First-principles data

## an isolated pair of neutral S and Hg atoms, lowest electronic state found, head-on collision, by centre-of-mass energy
scalar-relativistic CCSD(T) results
remark: not checked against measurements
distance of closest approach r0 at E = 1 eV: 1.919 Å
distance of closest approach r0 at E = 3 eV: 1.787 Å
distance of closest approach r0 at E = 10 eV: 1.580 Å
distance of closest approach r0 at E = 30 eV: 1.348 Å
distance of closest approach r0 at E = 100 eV: 1.075 Å
distance of closest approach r0 at E = 300 eV: 0.843 Å

## a free-standing (101) film of 5 cation layers cut from tetragonal (P42/nmc) HfO2, indexed on a 3.6 × 3.6 × 5.2 Å cell, with 2 H2O taken up on each face per 45 Å² cell
r2SCAN on r2SCAN+rVV10 geometries results
remark: not checked against measurements; it may have no barrier to the lower form; sensitive to the arrangement of H; only metastable
absolute value of the vacuum-level discontinuity across the film: 0.01 eV

## vacuum-separated Hf0.5Zr0.5O2 (100) slab containing 5 cation layers and constructed from the monoclinic structure (space group P21/c), Hf and Zr ordered on alternating planes, unpassivated
r2SCAN+rVV10 results
remark: not checked against measurements
⟨M–O⟩ bond length of 2-coordinated O at the higher-vacuum-level termination: 1.97 Å
mean Bader charge on O atoms coordinated to 2 cations on the higher-vacuum-level face: -1.21 e
⟨M–O⟩ bond length of 4-coordinated O at the higher-vacuum-level termination: 2.24 Å
mean Bader charge on O atoms coordinated to 4 cations on the higher-vacuum-level face: -1.38 e

## adsorbed Si(CH3)3(OC(CF3)(CHC(CF3)(O))) species on the (111) facet of Ir
r2SCAN+rVV10//rev-vdW-DF2 results
remark: the same calculation in rev-vdW-DF2 missed its lab check on binding energies
harmonic Gibbs free energy of adsorption at 10 Pa and 200 °C: -1.18 eV
harmonic Gibbs free energy of adsorption at 10 Pa and 300 °C: -0.84 eV
harmonic Gibbs free energy of adsorption at 10 Pa and 400 °C: -0.50 eV

## a-In–Ga–Zn–O with cation ratio In:Ga:Zn = 2:1:1, O atom (of a hydroxyl; neighbours In at 2.27 Å (which has 6 O), In at 2.27 Å (5 O), In at 2.40 Å (5 O); H at 0.987 Å; 0.99 Å from the defect) at an O vacancy holding two H (charge +2; as one H on metal and a hydroxyl; the missing O was bonded to 3 In; nearest metals In at 1.9 Å, In at 2.1 Å, In at 2.3 Å, In at 3.1 Å and Ga at 3.3 Å)
HSE06 ΔSCF on r2SCAN geometries results
remark: a learned potential made the glass; without the cell's charged background, about 0.2 eV higher per unit of positive charge
EB(O 1s) − ⟨EB(O 1s, defect-free film)⟩: 1.53 eV

## c-BAs, Be-on-B substitution, 1E20 defects/cc, defect charge -1, free-carrier scattering off
r2SCAN + T-matrix and Boltzmann transport results
remark: this method missed its lab check on dopants that give free carriers
reduction in lattice thermal conductivity at 300 K: 79 %
thermal resistivity increment ΔW (300 K): 2.6 m K/kW

## C11b MoSi2(110) / 1 atomic plane of rock-salt TiN(001) / C11b MoSi2(110) junction, lowest layer named first, shared in-plane supercell holding 6:12:6 surface cells, peak strain 2.5%, angle between close-packed rows across the lower interface 3°, across the upper 3°
RPBE results
remark: the same calculation in r2SCAN missed its lab check; an idealized interface; a layer is distorted or partly rebuilt
work of adhesion of the top MoSi2 on TiN: 1.38 J/m2

## polar orthorhombic (Pca21) Hf0.5Zr0.5O2 with Ca on 3.12% of the cation sites and compensating vacancies on 1.56% of the O sites, epitaxial constraint: polar phase (001), biaxial strain -3%, orientation of lowest energy for this phase, 1 SQS, Zr16Hf15CaO63
r2SCAN+rVV10 results
O effective coordination number: 3.4
mean bond length around O: 2.127 Å

## Ge in P63/mmc, substitutional aluminum atom occupying the germanium site at the (0001) stacking fault of type I3 (T2), q = -1, with respect to the same defect in the bulk
PBEsol on rescaled r2SCAN geometries (VASP) results
remark: not checked against measurements
site energy ΔE in a hexagonal (ABA) stacking environment, 1.2 Å from the central plane of the planar defect: 0.004 eV
site energy ΔE in a cubic (ABC) stacking environment, 2.1 Å from the central plane of the planar defect: 0.000 eV
site energy ΔE in a hexagonal (ABA) stacking environment, 5.3 Å from the central plane of the planar defect: 0.000 eV

## dissociative ionization of gaseous LaCl3 into LaCl2 + Cl⁺ + 2 e⁻ by electron impact
CCSD(T)//ωB97X-D3(BJ) results
remark: not checked against measurements
thermochemical threshold at 0 K: 18.17 eV

## amorphous gallium zinc oxide with an atomic Ga:Zn ratio of 5:1, Ga atom (neighbours O at 1.81, 1.87, 1.91 and 1.94 Å; nearest metal Ga at 3.11 Å; 2.3 Å from the defect) at interstitial H (charge 0; as H on metal; nearest metals Ga at 2.0 Å, Ga at 2.1 Å, Ga at 2.3 Å, Ga at 2.5 Å and Ga at 3.0 Å)
r2SCAN meta-GGA results
remark: a learned potential made the glass; this form is never the stable one in HSE06
s-orbital spin population in the atom's PAW sphere: -0.004 electrons
p-orbital spin population in the atom's PAW sphere: -0.006 electrons
l = 2 spin population in the atom's PAW augmentation sphere: 0.001 electrons

## β-Si3N4, B-on-Si substitution, charge -1, Cs symmetry, atom: the defect's B, with 4 N as neighbours
r2SCAN meta-GGA results
Einstein wavenumber ν̃_E in the stiffest direction with the remaining atoms held fixed: 707 1/cm
Einstein-oscillator wavenumber ν̃_E for one atom vibrating along its second-stiffest axis in an otherwise rigid lattice: 693 1/cm
single-atom vibrational frequency in the softest direction with all other atoms frozen: 666 1/cm

## hydrogen–palladium neutral-atom pair in isolation, lowest electronic state obtained, classical binary collision, repulsive part of the potential only, energy in the centre-of-mass frame
scalar-relativistic ωB97M-V results
remark: not checked against measurements
transport cross section at 100 eV: 1.02 Å²
transport cross section at 300 eV: 0.510 Å²
transport cross section at 1000 eV: 0.185 Å²
transport cross section at 3000 eV: 0.0588 Å²

## MeSH adsorbed on bare W(110), coverage 0.88 per nm², intact
vdW-DF2 results
remark: the same calculation in r2SCAN+rVV10 missed its lab check; at best metastable, as a reacted form is lower in r2SCAN+rVV10
adsorbate binding energy Eb (more negative = stronger binding): -0.93 eV

## bare RuAl(110), C atom (bonded to 2 H and 2 C; C-C 1.50 to 1.52 Å) of intact adsorbed Ru(EtCp)2, coverage 1.00 per nm²
r2SCAN ΔSCF on r2SCAN+rVV10 geometries results
remark: not checked against measurements; partly dissociated, with a bond stretched by over 18%; at best metastable, as a reacted form is lower
core-level C 1s binding-energy shift (relative to C bonded to 2 H and 2 C in gaseous Ru(EtCp)2, after adding the adsorbate-free surface's work function): -0.54 eV
initial-state part of the C 1s shift (relative to C bonded to 2 H and 2 C in gaseous Ru(EtCp)2, after adding the adsorbate-free surface's work function): 1.44 eV
final-state (screening) part of the C 1s shift (relative to C bonded to 2 H and 2 C in gaseous Ru(EtCp)2, after adding the adsorbate-free surface's work function): -1.98 eV

## gaseous CoH(NH2)(CO)2(NO)
PBE0-D3(BJ)//ωB97X-D3(BJ) results
remark: spin-contaminated; a species has a lower, rearranged form
E(triplet) − E(singlet): 35.5 kJ mol⁻¹